Calculated properties

crystal & system & functional & remark & energy relative to the polar Pca21 film [meV per formula unit] \\
\hline
Hf0.5Zr0.5O2 in the tetragonal P42/nmc structure with Gd replacing 12.5% of the cations, charge-balanced by vacancies on 3.12% of the O sites & clamped to the polar phase's (001) plane at +2% biaxial strain, in its own lowest orientation, one quasi-random Hf14Zr14Gd4O62 cell & PBEsol & the same calculation in r2SCAN+rVV10 missed its lab check; the tetragonal cell is distorted, and is tetragonal only on average & 10.7 \\